Q: What does r2SCAN+rVV10 give for the etch step (*O)2Si(OH)2 + H3PO4(g) → (*O)Si(OH)2(OPO(OH)2) + *OH (H3PO4 breaking the Si-O back bond; once the site has reacted with 1 H2O) on OH-terminated α-cristobalite SiO2(101) (4.9 single silanols/nm²) (A = 1.63 nm² per surface cell)?
A: The equilibrium length of the newly formed Si-O bond in the optimized product structure is 1.64 Å and the equilibrium length of the newly formed O-H bond in the optimized product structure is 0.99 Å.